Simulation summary

DFT (r2SCAN) gives AlZnKAs2 (P3m1, No. 156) a magnetic moment per atom of 0.00 Bohr magnetons per atom.
r²SCAN+rVV10 predicts that Ti2CH2 (P-3m1, No. 164) has a magnetic moment per atom of 0.00 Bohr magnetons per atom.
DFT (r2SCAN) predicts that ilmenite CdSnO3 (R-3) has a magnetic moment per atom of 0.00 Bohr magnetons per atom.
r²SCAN+rVV10 predicts that BiSeBr (Pmmn, No. 59) has a magnetic moment per atom of 0.00 Bohr magnetons per atom.
r²SCAN+rVV10 predicts that MoO3·H2O (P1) has a magnetic moment per atom of 0.00 Bohr magnetons per atom.
DFT (r2SCAN) predicts that AuF (P6_3/mmc, No. 194) has a magnetic moment per atom of 0.00 Bohr magnetons per atom.
r²SCAN+rVV10 gives IrAsS (Pmn2_1, No. 31) a magnetic moment per atom of 0.00 Bohr magnetons per atom.
DFT-PBEsol predicts that NbLi3O4 (Pmn2_1, No. 31) has a magnetic moment per atom of 0.00 Bohr magnetons per atom.
DFT (r2SCAN) predicts that ordered Zr0.5Ti0.5O2 (Pca2_1, No. 29) has a magnetic moment per atom of 0.00 Bohr magnetons per atom.
DFT (r2SCAN) gives Sn4Ir4Sr3 (I-43m, No. 217) a magnetic moment per atom of 0.00 Bohr magnetons per atom.
DFT (r2SCAN) predicts that Zn13Ba (Fm-3c, No. 226) has a magnetic moment per atom of 0.00 Bohr magnetons per atom.
DFT (r2SCAN) predicts that NaYO2 (R-3m) has a magnetic moment per atom of 0.00 Bohr magnetons per atom.
DFT (r2SCAN) gives Ir2Dy7Te2 (Imm2, No. 44) (remark: 4f moments left out) a magnetic moment per atom of 0.00 Bohr magnetons per atom.
DFT (r2SCAN) predicts that Pt2SrAs2 (P2_1/c, No. 14) has a magnetic moment per atom of 0.00 Bohr magnetons per atom.
DFT (r2SCAN) gives Na3PO4 (P-43n, No. 218) a magnetic moment per atom of 0.00 Bohr magnetons per atom.
DFT-PBE gives Pt2MgLi (P6_3/mmc, No. 194) a magnetic moment per atom of 0.00 Bohr magnetons per atom.